Within LAK on r2SCAN geometries, a Ga atom (bonded to 5 O; 3.80 Å from the defect) at an O vacancy (charge +2; the missing O was bonded to 3 Ga; nearest metals Ga at 2.3 Å, Ga at 2.4 Å, Ga at 2.7 Å, Ga at 3.0 Å and Ga at 3.3 Å) in amorphous form of Ga2O3 (remark: such values missed their lab check; a learned potential made the glass) is found to have a C_Q(⁷¹Ga) of -18.1 MHz.
Butyl(dimethylamino)dimethylsilane adsorbed on methylated a-SiO2 (SiOCH model) with 2.8 Si-CH3 and 1.4 OH per nm² (A = 1.45 nm² per cell) was studied in ωB97M-V//r2SCAN+rVV10 (remark: not checked against measurements; one patch of a glass that a learned potential made; the slab may have a lower form), where its molecular adsorption energy, E(surface + molecule) − E(surface) − E(molecule) equals -1.05 eV.